Calculated properties

[DFT (PBEsol)] Y2In2AlN5 (space group R-3m): formation energy = -0.9 eV per atom
[r2SCAN+rVV10] titanium orthosilicate (space group Cmmm) (remark: doubtful: it includes the strain energy of another functional's geometry): formation energy = -3.1 eV per atom
[DFT (PBE)] SrCr2Co6P5 (space group Pmmn): formation energy = -0.6 eV per atom
[DFT (PBE)] V2Ti4MoN7 (space group R3m): formation energy = -1.3 eV per atom